Computed values

Al2O3 (amorphous, 7.2 surface OH per nm²), surface Al atom (bonded to 4 O, and to N of the adsorbate; 1.7 Å below the adsorbate-free surface's top heavy atom) beside intact adsorbed SiMe2(NMe2)2, coverage 0.90 per nm²; r2SCAN ΔSCF on r2SCAN+rVV10 geometries (remark: its lab check passed, but had no case like this; one small patch, and a learned potential made the glass; the surface is metastable, as it has a lower form; its calibration, in a metal, may not carry over); Al 2p3/2 core-level binding energy (CLBE, from the surface's pre-adsorption vacuum level, aligned to one measured peak) 79.96 eV